Simulation summary

Si(100)-(2×1), with one NH2 and one H on each dimer, and every NH2 on the same side of the row, band of the symmetric N-H stretch of NH2 bonded to Hf and Si (one mode per cell) at the reacting site after the step N-H* + HfCl4 → N-HfCl3* + HCl, 1.2 nm² cell by r2SCAN+rVV10 (remark: not checked against measurements; this method's intensities are noisy on Si and Ge, and weak ones by twofold or more; the product may have lower forms) → per-cell infrared absorption intensity for light polarized normal to the surface 4.9 km/mol
α-cristobalite SiO₂(101) surface with 4.9 OCH₃/nm², band of the symmetric C-H stretch of CH3 bonded to O (8 modes per cell), 1.6 nm² cell by r2SCAN+rVV10 (remark: not checked against measurements) → per-cell infrared absorption intensity for light polarized normal to the surface 130 km/mol